Simulation summary

Compound  System  Method  Remark  Mean energy of the minority-spin Ga s level in the conduction band (above the valence band edge) [eV]  Bottom of the minority-spin Ga s level in the conduction band (above the valence band edge) [eV]  Top of the minority-spin Ga s level in the conduction band (above the valence band edge) [eV]  Filling of the minority-spin Ga s level in the conduction band [%]  Share on Ga of the minority-spin Ga s level in the conduction band [%]
bulk ZnSe (F-43m) in which Ga substitutes for 6.25% of the Zn (N_Ga = 1.4×10²¹ cm⁻³)  regularly spaced neutral dopants, constrained to the pristine r2SCAN cell, no SO coupling  HSE06 on r2SCAN geometries  not checked against measurements; its carriers are neither clearly free nor bound  3.20  3.05  3.26  0.0  34